Computed values

L12 Al3Sc(111) / C11b WSi2(110) junction, listed from the bottom up, matched at 4:7 surface cells, strained by up to 2%, each crystal's close-packed rows turned from the last one's by 10° by PBEsol + Landauer transport (remark: the same calculation in r2SCAN missed its lab check on sharp joins of pure metals; an idealized interface; sensitive to the cell, as the crystal has few channels) → RA product 7.32 fΩ m², mean probability of reflection for electrons arriving from the underlying Al3Sc 84.4 %, averaged electron reflection probability from the overlying WSi2 side 39.1 %, ballistic Landauer conductance per unit area 0.08435 ×10¹⁵ S/m²
CH3CHCH2/RuSi(110) (CsCl-type, Ru/Si-terminated) by rev-vdW-DF2 (remark: this method missed its lab check) → ΔE_ads (negative for stable adsorption) -0.93 eV, energy of formation from CH4(g) and H2(g) 1.90 eV
reaction 17/2 CoSi2(s) + Co(CH2CHCH2)(CO)3(g) → 19/2 CoSi(s) + 3/2 SiO2(s) + 6 SiC(s) + 5/2 H2(g) by rev-vdW-DF2 (remark: this method missed its lab check, putting depositions too far uphill) → reaction energy (electronic) -11.69 eV, thermodynamic driving force as ΔG of reaction at 200 °C, each gas at 1 bar -11.76 eV, thermodynamic driving force as ΔG of reaction at 300 °C, each gas at 1 bar -11.69 eV, thermodynamic driving force as ΔG of reaction at 400 °C, each gas at 1 bar -11.60 eV
hydroxyl-covered monoclinic ZrO2(-111) with a bridging OH density of 4.5 × 10¹⁴ cm⁻², surface Zr atom (bonded to 6 O, and to I of the adsorbate; 1.8 Å below the adsorbate-free surface's top heavy atom; one of 2 alike) beside reacted SiH2I2 (split into SiH2 (on O and Zr), I (on Zr) and I (with no bond to the surface)), coverage 0.75 per nm² by r²SCAN ΔSCF on r²SCAN+rVV10 geometries (remark: its lab check passed, but had no case like this; its calibration, in a metal, may not carry over; other products may be lower; less sure for a transition metal in a compound) → BE(Zr 3d5/2) relative to E_vac of the surface prior to adsorption (single-line experimental calibration) 186.27 eV